Calculations on CaHgI₂ (space group No. 166) with r2SCAN yield an average electron effective mass of 0.92 m_0.
Calculations on Zn₂SeTe (space group No. 122) with PBEsol yield a ΘD (elastic) of 246.4 K.